Simulation summary

compound, space group, case, functional, result
Cd1 Hg1 Se1 Te1, #25, +3.6% [001]/[010] shear strain, GGA-PBEsol, calculated bandgap 0.00 eV
GeSi2C2, R3m, -, LDA, heat of formation 0.11 eV per atom